The reaction La-O + NH3 → La-NH2 + H-O of one molecule with one La-O bond in glassy La₂Hf₂O₇ (at one 2.55 Å bond picked as typical, with the attacked La bonded to 8 O, and the leaving O to 1 Hf and 3 La at angles of 101°, 111° and 115° to the bond, at the transition state) was studied in r2SCAN+rVV10 (remark: a learned potential made the glass; other bonds change too; the attacked bond doesn't fully break; a higher saddle may lie on the way), where its wavenumber of the imaginary mode with the remaining glass immobilised equals 882 cm⁻¹, its La–O distance for the scissile bond (attacked to departing atom) equals 2.59 Å, its separation between the La under attack and the incoming molecule's N equals 2.87 Å, its separation between the incoming molecule's N and the transferred H equals 1.29 Å and its distance between the leaving-group oxygen and the transferring hydrogen equals 1.24 Å.

Within HSE06 on r2SCAN geometries, an O atom (bonded to 1 In and 2 Ga; 2.68 Å from the defect) at an O vacancy holding one H (charge -1; as H on metal; the missing O was bonded to 3 In and 1 Ga; nearest metals Ga at 1.9 Å, In at 2.4 Å, In at 2.6 Å, In at 2.7 Å and In at 3.1 Å) in non-crystalline In-Ga oxide of metal composition In:Ga = 1:1 (remark: such values missed their lab check; a learned potential made the glass; it may ionize in a larger cell; metals trap two of the electrons, and in HSE06 such forms are almost never as stable as charge +1; includes a lasting rearrangement of the glass) is found to have a ¹⁷O quadrupolar coupling constant C_Q of 6.16 MHz.